First-principles data

| Formula | Space group | Theory | Result |
|---|---|---|---|
| Mg3AgCu2 | P4/mmm | SOGGA11 | density of states N(E) averaged over approximately EF ± 0.2 eV 0.323 states/eV per atom |
| Lu4O (lutetium oxide) | Pm-3m, no. 221 | PET-OMAD-S (machine-learned potential) | longitudinal wave speed cL in a polycrystal 3.278 km s⁻¹; S-wave velocity of the polycrystalline material 1.800 km s⁻¹; Debye temperature from elastic constants 216.7 K |